DFT results

* amorphous phase of InGaZnO4 (3 K/ps quench), O atom (neighbours Ga at 1.95 Å (which has 5 O), Zn at 2.00 Å (5 O), In at 2.15 Å (5 O), In at 2.37 Å (6 O)), defect-free, melt-quenched sample 1: HSE06 ΔSCF on r2SCAN geometries (remark: not checked against measurements; a learned potential made the glass) core-level O 1s binding-energy shift (relative to its element's mean in the defect-free film) -0.27 eV